Simulation summary

One CO molecule in TiSi2O6 in non-crystalline form (at one cell's bottleneck, in a ring of 3 Ti, 4 Si and 7 O atoms, centred 1.93 Å from the nearest atom of the undisturbed glass, closest contact C to O 2.40 Å) was studied in transition-state theory on r2SCAN+rVV10 (remark: not checked against measurements; a learned potential made the glass; uncertain by an order of magnitude or more; a real film may be far more permeable), where its log₁₀ gas permeability in mol·m/(m²·s·Pa), that cell, dilute limit, 25 °C equals -28.8, its log₁₀ gas permeability in mol·m/(m²·s·Pa), that cell, dilute limit, 200 °C equals -23.8, its log₁₀ gas permeability in mol·m/(m²·s·Pa), that cell, dilute limit, 400 °C equals -21.2 and its log₁₀ gas permeability in mol·m/(m²·s·Pa), that cell, dilute limit, 900 °C equals -18.4.
Within transition-state theory on r2SCAN+rVV10, one CO2 molecule in GeS2 in non-crystalline form (at one cell's bottleneck, in a ring of 10 Ge and 10 S atoms, centred 2.76 Å from the nearest atom of the undisturbed glass, closest contact O to S 2.96 Å) (remark: not checked against measurements; a learned potential made the glass; may hold only below about 10^5 Pa; uncertain by an order of magnitude or more; a real film may be far more permeable) is found to have a log₁₀ gas permeability in mol·m/(m²·s·Pa), that cell, dilute limit, 25 °C of -14.0.
One HF molecule in As2Se3 in non-crystalline form (in the limiting constriction of one cell, whose centre lies 2.54 Å from the nearest atom of the undistorted network, shortest contact 2.44 Å for H···Se) was studied in transition-state theory on r2SCAN+rVV10 (remark: not checked against measurements; a learned potential made the glass; uncertain by an order of magnitude or more; a real film may be far more permeable), where its log₁₀ gas permeability in mol·m/(m²·s·Pa), that cell, dilute limit, 200 °C equals -14.6 and its log₁₀ gas permeability in mol·m/(m²·s·Pa), that cell, dilute limit, 400 °C equals -14.3.